{"compound": "Ca1 Mg3 Te4", "space_group": "Pm-3m, no. 221", "method": "optB88-vdW", "heat of formation [eV atom⁻¹]": -1.1}